Simulation summary

Q: What does r2SCAN on HSE06 geometries give for N_O-N_O in monoclinic zirconia (charge -1, spin 1/2, on the O site with 4 Zr at a mean 2.21 Å and the O site with 4 Zr at a mean 2.21 Å, about Ci symmetry, nucleus: Zr with 6 O at 2.07 to 2.27 Å and 1 N at 2.27 Å, 2.27 Å from the atom with the most spin, mean of 2 alike) (remark: this charge is never the stable one; the isotropic part is numerically unsure by about 3 MHz; the isotropic part lacks core polarization; in a test radical the isotropic part was over 25% off the all-electron value)?
A: The isotropic ⁹¹Zr hyperfine coupling a is -11.0 MHz.